Calculated properties

hybrid DFT (HSE06) predicts that the neutral iridium vacancy in TaIrCo4 intermetallic (F-43m, No. 216) (24 atoms/cell) has a highest spin magnetic moment among all atomic sites of 2.049 μ_B.

r2SCAN+SOC gives niobium replacing indium in Cu3Au-type InPt3 (substituted fraction x = 1/8) (remark: doubtful) a substitution energy of -1.88 eV.